Computed values

| compound | symmetry | system | functional | remark | result | lab value |
|---|---|---|---|---|---|---|
| Rb3KCu2P2 | Pm | - | PBEsol0 | - | calculated largest energy gap near the Fermi level 2.608 eV; calculated HOMO-LUMO energy gap ΔE_HL 2.608 eV | - |
| Zr2Ge | I4/mcm | - | MACE-MPA-0 (machine-learned potential) | - | bulk modulus K 114 GPa | - |
| NiSe | P42/mnm | (101) surface, 9.3 Å film | LDA | doubtful: it includes the strain energy of another functional's geometry | surface energy per unit area 0.77 J m⁻² | - |
| Ti3W | Cmcm | neutral W_{Ti} (14-fold site), 32-atom cell | r2SCAN | - | displacement d_max of the most displaced host atom 0.092 angstrom | - |
| Ni5Si2 | Cccm | neutral V_{Si}, 28-atom cell, Si-rich | HSE06 | doubtful: it includes the strain energy of another functional's geometry | energy of formation 3.60 eV | - |
| CoNi5Zn6 | Cmmm | (010) surface, 5.8 Å film | PET-OMat-S (machine-learned potential) | - | surface energy per unit area 1.53 J m⁻² | - |
| Zn5SSe2Te2 | I-4m2 | - | PBEsol | - | formation energy from the elements -0.56 eV/atom | - |
| orthorhombic MnNiGe | - | neutral V_{Mn}, 24-atom cell, from the pure elements | MACE-MPA-0 (machine-learned potential) | - | energy of formation 0.91 eV | - |
| ScZn2Ge | P4/mmm | - | HSE06 | - | density of states within about 0.4 eV of the Fermi energy 0.245 states/eV per atom | - |
| Sc2SbBi | R-3m | neutral Sc vacancy, 28-atom cell | HSE06 | - | density of states within about 0.4 eV of the Fermi energy 0.239 states/eV per atom | - |
| (11-20)-oriented BaAgBi surface | P63/mmc | 9.8 Å film | LAK | doubtful: it includes the strain energy of another functional's geometry | surface energy per unit area 0.57 J m⁻² | - |
| Cd3Zn3Te3SSe2 | Cm | - | Stillinger-Weber (force field) | - | bulk modulus K 60 GPa | - |
| W3Fe4Ga | Pmmm | - | PBEsol+DMFT | - | largest long-lived d-shell local moment in the paramagnetic state 1.707 Bohr magnetons; instantaneous d-shell moment (maximum over sites) 2.209 Bohr magnetons | - |
| (100)-oriented LaNiRuGe2 surface | I-4m2 | 10.2 Å film | HSE06 | - | density of states within about 0.2 eV of the Fermi energy 0.274 states/eV per atom | - |
| Ga5AlP4As2 | Pm | Sb_{P} (site 1 of 4), 1 in 8 | LDA | doubtful: it includes the strain energy of another functional's geometry | substitutional energy 0.95 eV | - |
| MnNi3Sn8 | P422 | - | PBEsol | - | net magnetic moment μ 0.20 μB per atom | - |
| Ta3GaC2 | P63/mmc | - | r2SCAN | - | unit-cell edge length a 3.094 angstrom; c-axis length 18.98 angstrom | - |
| CaTi2Ir3 | P4/mmm | neutral V_{Ca}, 54-atom cell | r2SCAN+SOC | - | density of states within about 0.4 eV of the Fermi energy 0.500 states/eV per atom | - |
| (110)-oriented Hf4RhCu surface | P4/mmm | 9.0 Å film | HSE06 | - | calculated band gap 0.00 eV | - |
| Y6Bi5Te | C2/m | - | r2SCAN | - | formation energy from the elements -1.24 eV/atom | - |
| tetragonal tungstia | P4/ncc | Rh_{W}, 1 in 8 | r2SCAN0 | - | calculated largest energy gap near the Fermi level 1.451 eV; calculated HOMO-LUMO energy gap ΔE_HL 1.451 eV; total spin magnetic moment of the cell 3 Bohr magnetons; largest on-site spin moment 1.092 Bohr magnetons | undoped WO3 (P21/c): band gap = 2.8 eV (approximate) |
| Ca2IrPdZn | Imm2 | (100) surface, 8.3 Å film | HSE06 | - | calculated band gap 0.00 eV | - |
| ZrRhAs | P-62m | - | PBEsol | - | lowest zone-center optical phonon frequency (negative if imaginary) 83.06 cm-1 | - |
| Hf3Zr2S8Te2 | Cm | 2D slab, 1 layer | vdW-DF-C09 | - | valence band maximum below the vacuum level 5.23 eV | - |